Simulation summary

When GeN2OSi (Cm, #8) is calculated with DFT-HSE06, the theoretical electronic band gap is 5.1 eV.
We ran revPBE+D3(BJ) on Al8P6SbAs (R3m) and found that its theoretical electronic band gap is 0.0 eV.
We ran HSE06@PBE on the (110) surface of GeSiO4 (C2221) (5.0 Å film) and found that its theoretical electronic band gap is 6.1 eV.
When the (101) surface of PtS (P42/mmc) (9.0 Å film) is calculated with GLLB-SC, the theoretical electronic band gap is 1.0 eV. Experimentally, bulk PtS (P42/mmc) has an optical gap of 0.8 eV (300 K, direct).
When the (100) face of ordered Mg0.2Zn0.8S (I-4, #82) (17.1 Å film) is calculated with r2SCAN+rVV10, the theoretical electronic band gap is 2.1 eV.
We ran DFT-r2SCAN on the (11-20) surface of BaSrO2 (R-3m) (3.8 Å film) and found that its theoretical electronic band gap is 2.3 eV.
We ran PBE+D3 on a sheet of CdHgCl4 (C2/m) (2 layers) and found that its theoretical electronic band gap is 2.7 eV.
When the (100) face of ordered In0.5Ga0.5S0.5Te0.5 (Pmn21, #31) (6.1 Å film) is calculated with HSE06@PBE (remark: doubtful), the theoretical electronic band gap is 0.8 eV.
When KHF2 (potassium hydrogen fluoride) (I4/mcm, #140) is calculated with DFT-PBE, the theoretical electronic band gap is 7.6 eV.
We ran DFT-HSE06 on the (110) face of bronze-phase titanium(IV) oxide (10.6 Å film) and found that its theoretical electronic band gap is 4.4 eV. When TiO2 (TiO2 (B), C2/m) is measured, the band gap is 3.0 eV (n-type).
We ran optB88-vdW on a free-standing 2D crystal of Ga3H2P3 (R3m, #160) (2 layers) and found that its theoretical electronic band gap is 0.5 eV.
We ran optB88-vdW on BiGe2Sb3Se8 (Cm, #8) and found that its theoretical electronic band gap is 0.2 eV.